Computed values

orthorhombic BiBa2Li2Sb (Imma, #74) / DFT-HSE06 / mean Sb–neighbor distance (4 nearest neighbors): 2.936 Å
Cu4In3Sn3BiSb (Pm) / DFT-r2SCAN / mean Sb–neighbor distance (4 nearest neighbors): 2.743 Å / mean Bi–neighbor distance (4 nearest neighbors): 2.880 Å